First-principles data

| crystal | system | theory | remark | result |
|---|---|---|---|---|
| amorphous Ga-Zn-O with Ga:Zn = 1:2 | O atom (of those within 4 Å) whose 1s level changes most at an O vacancy (charge 0) | HSE06 ΔSCF on r²SCAN geometries | not checked against measurements; a learned potential made the glass; some sites include a lasting rearrangement of the glass | avg. ΔBE(O 1s) (28 sites, vs. mean O BE of the defect-free film) -0.24 eV; O 1s BE shift vs. the defect-free film's O mean (lowest of 28 sites) -0.97 eV; O 1s core-level binding energy shift relative to the O average in the defect-free film (maximum over 28 sites) 1.14 eV; 1σ spread of the O 1s core-level binding-energy shift over 28 sites 0.58 eV; relative O 1s binding energy (O mean in the defect-free film set to zero), mean across the 6 sites with 2 Ga + 1 Zn coordination 0.15 eV; relative O 1s binding energy (O mean in the defect-free film set to zero), mean across the 5 sites with 1 Ga + 2 Zn coordination -0.46 eV |
| amorphous In-Ga oxide (In:Ga = 1:1) | O atom (neighbours Ga at 1.82 Å (which has 4 O), Ga at 1.87 Å (5 O), In at 2.19 Å (5 O); 2.65 Å from the defect) at interstitial H (charge -1; as H on metal; nearest metals In at 1.8 Å, Ga at 2.9 Å, Ga at 3.0 Å, Ga at 3.2 Å and Ga at 3.3 Å) | LAK ΔSCF on r²SCAN geometries | not checked against measurements; a learned potential made the glass; usually not the lowest form at this charge; without the cell's charged background, about 0.2 eV higher per unit of positive charge | oxygen 1s core-level binding energy minus its mean value in the film without defects -0.62 eV |
| m-HfO₂(001) between two TaC(001) contacts | O atom (bonded to 3 Hf at 2.11 to 2.25 Å and 1 Ta at 2.23 Å; 3.8 Å from the defect's centre; 2.2 Å into the monoclinic HfO2(001) from the electrode's outer plane) at an O vacancy (2.1 Å into the monoclinic HfO2(001) from the electrode's outer plane) in a stack | PBEsol ΔSCF on r²SCAN geometries | atoms' shifts narrowly missed their lab check; one small model of the interface; the stack has a lower, rebuilt form; atoms move off their sites; the shift's zero is unsure by a few tenths of an eV | O 1s CLS vs. the average BE 3–5.5 Å from the metal in defect-free m-HfO₂(001) -0.21 eV; O 1s core-level shift in the initial-state approximation, referenced to the average over sites 3–5.5 Å from the metal in defect-free m-HfO₂(001) 0.26 eV; O 1s ΔBE, final-state part (ref. mean line 3–5.5 Å from the metal in defect-free m-HfO₂(001)) -0.47 eV |
| amorphous In-Ga-O with In:Ga = 2:1 | O atom (neighbours Ga at 1.85 Å (which has 4 O), In at 2.08 Å (4 O), In at 2.16 Å (6 O)), melt-quench model no. 6, without defects | HSE06 ΔSCF on r²SCAN geometries | not checked against measurements; a learned potential made the glass | oxygen 1s core-level binding energy minus its mean value in the film without defects 0.21 eV |